DFT results

Compound	Symmetry	Case	Functional	Remark	Surface energy σ [J m⁻²]
ordered PtGe0.5Si0.5(010) slab	P21/m	5.5 Å film	PBE	doubtful: it includes the strain energy of another functional's geometry	1.26
NaYO2	R-3m	(11-20) surface, 3.4 Å film	LDA	doubtful: it includes the strain energy of another functional's geometry	1.28